Calculated properties

the gas-phase ion-pair formation e⁻ + HfEtCl2 → HfEtCl⁺ (rearranged) + Cl⁻ + e⁻; r2SCAN-D4//ωB97X-D3(BJ) (remark: not checked against measurements); 0 K thermochemical threshold energy 8.24 eV
sapphire (Al2O3), F_O–Mg_Al center, lowest-energy structure taken separately for each charge; DD-r2SCAN (remark: the supercell may bias an open shell's anisotropy; not checked against measurements); strain derivative of the defect formation energy, dE_f/dε, for biaxial tension in the (001) plane, q = +1, E_F at the VBM -91 meV/%; minimum ∂E_form/∂ε over orientations, uniaxial tension along [100] with lateral relaxation, charge state +1, Fermi level at E_v -43 meV/%; formation energy change per unit tensile strain under [100] uniaxial stress, highest value over orientations, q = +1, E_F at the valence band maximum -26 meV/%
clean silicon (001) 2×1 surface under an equibiaxial in-plane strain of −1.5%, reaction PH3(g) → PH2* + H* (dissociative adsorption) at the two atoms of one dimer (bare Si and bare Si), in-plane supercell area 2.29 nm²; RPBE//r2SCAN+rVV10 (remark: not checked against measurements); ΔE_ads before reaction (negative if bound) -0.69 eV; E(product) − E(separated reactants) -1.70 eV
RuAl (space group No. 221), random distribution of S on the Al sublattice, defect-to-lattice-site ratio 6.1:100, corresponding to 12% of the aluminum positions; PBEsol; closest S···S contact 3.08 Å; smallest separation between any sulfur atom and its nearest aluminum neighbour 2.79 Å; smallest separation between any sulfur atom and its nearest ruthenium neighbour 2.26 Å; closest Al···Al contact 2.76 Å; smallest separation between any aluminum atom and its nearest ruthenium neighbour 2.42 Å; closest Ru···Ru contact 2.73 Å